DFT results

MS1 run on InSc2Y3N6 in P4mm, tetragonal, neutral yttrium-on-indium antisite defect, supercell of 48 atoms finished: calculated widest gap near the Fermi level = 0.654 eV, calculated gap between filled and empty levels = 0.654 eV
DFT-r2SCAN run on NaO2Cl in C2/c, monoclinic, (100) facet, t_film = 8.7 Å finished: calculated smallest direct gap = 3.127 eV
DFT-HSE06 run on Zn2CdSTe2 in I-4m2, tetragonal, (100) facet, t_film = 4.2 Å finished: calculated smallest direct gap = 2.437 eV
HSE12 run on IrY2Si in Amm2, orthorhombic, (010) facet, t_film = 4.1 Å finished: calculated band gap = 0.00 eV
DFT-PBEsol run on CaMg4Rh in Pmma, neutral O interstitial, 48-atom cell finished: density of states within about 0.4 eV of the Fermi level = 0.512 states/eV per atom
PET-OMat-S (machine-learned potential) run on In2ZnLaMg in I-4m2, tetragonal finished: bulk modulus = 51 GPa
DFT-HSE06 run on Nb3K2RbO9 in P3m1, trigonal finished: volume = 13.2 Å³ per atom
DFT-r2SCAN run on Mo6Nb in R-3m, rhombohedral, (0001) facet, t_film = 6.4 Å finished: density of states within about 0.2 eV of the Fermi level = 0.922 states/eV per atom
DFT-r2SCAN run on ordered Cd0.75Zn0.25S0.5Te0.5 in P3m1, trigonal finished: hole mass (harmonic mean over directions) = 0.319 m_e
PET-OMAD-S (machine-learned potential) run on Ag3Te in I4/mmm finished: formation energy = 0.04 eV per atom
r2SCAN+rVV10 run on K2H2FeOF5 in C2/c, monoclinic finished: largest spin moment on one atom = 4.144 μB
rSCAN run on AlPt7 in Fm-3m, cubic, neutral vacant platinum site (next to 12 Pt), supercell of 32 atoms finished: density of states within about 0.4 eV of the Fermi level = 0.995 states/eV per atom
DFT-r2SCAN run on ZnPbSeTe, lead-site thallium in a sheet, substitution level 1/9 (remark: doubtful) finished: net spin moment of the cell = 0.500 μB, largest spin moment on one atom = 0.071 μB
HISS run on W4TaTi3 in Cmm2, orthorhombic, (100) facet, t_film = 7.9 Å finished: work function = 3.79 eV
DFT-r2SCAN run on CuCdTi4 in Cmmm, orthorhombic finished: density = 6.080 g/cm³, mean distance to the nearest neighbour = 2.839 Å, mean distance from Cu to its 12 nearest neighbours = 2.887 Å, mean distance from Cd to its 12 nearest neighbours = 2.887 Å
DFT-HSE06 run on SrHOBr in C2/m, monoclinic finished: calculated widest gap near the Fermi level = 5.685 eV, calculated gap between filled and empty levels = 5.685 eV
HISS run on ordered Mg0.2Zn0.8Rh in P4/mmm, tetragonal finished: calculated band gap = 0.00 eV
DFT-PBEsol run on In5AgCa2 in I4/mmm, tetragonal, neutral interstitial indium, 32 atoms per supercell, pure elements as reference (remark: doubtful: a reported test of magnetic order or of stability may not show what is said of it) finished: formation energy = -0.55 eV
DFT (LDA) run on Au2MgSrGe2 in P-3m1, trigonal, (11-20) facet, t_film = 8.9 Å (remark: doubtful: it includes the strain energy of another functional's geometry) finished: surface energy = 0.99 J/m²
DFT-PBEsol run on AuZr3 in P4/mmm, tetragonal, (110) facet, t_film = 6.8 Å finished: work function = 3.90 eV
HISS run on In3N2P in Imm2, orthorhombic, (100) facet, t_film = 5.6 Å finished: calculated band gap = 1.76 eV
MS1 run on TaCl3Br in Immm, orthorhombic, bromine-site sulfur, substitution level 1/8 finished: net spin moment of the cell = 0.999 μB, largest spin moment on one atom = 0.352 μB
PET-OMat-S (machine-learned potential) run on VCo2Si3 in R3m finished: formation energy = -0.46 eV per atom
HISS run on Cu2TlCsCl4 in I222, orthorhombic, (010) facet, t_film = 7.9 Å finished: ionization potential = 7.41 eV